Calculated properties

We ran r²SCAN on Al<sub>7</sub>Zn<sub>2</sub>Cr<sub>2</sub> in C2/m, monoclinic and found that its elastic modulus c<sub>46</sub> is 3.4 GPa.

We ran r²SCAN on Au<sub>2</sub>AgBa<sub>2</sub> in C2/m, monoclinic and found that its elastic modulus c<sub>11</sub> is 55.4 GPa, its elastic modulus c<sub>12</sub> is 29.3 GPa, its elastic modulus c<sub>13</sub> is 23.2 GPa, its elastic modulus c<sub>22</sub> is 61.1 GPa, its elastic modulus c<sub>23</sub> is 28.2 GPa and its elastic modulus c<sub>33</sub> is 48.1 GPa.